DFT results

r²SCAN on HSE06 geometries predicts that a Ru_Al center in AlN (aluminium nitride) (charge 0, spin 1/2, about C1 symmetry, nucleus: Al with 4 N at 1.84 to 1.89 Å, 3.21 Å from the atom with the most spin) (remark: the isotropic part lacks core polarization) has an isotropic hyperfine parameter a for ²⁷Al of 16.7 MHz and a ²⁷Al anisotropic hyperfine constant b (A∥ = a + 2b) of 1.57 MHz.